DFT results

With TASK, we obtain for hexagonal CrN2 [P-6m2, #187] a theoretical Eg^dir − Eg (TASK) of 0.37 eV.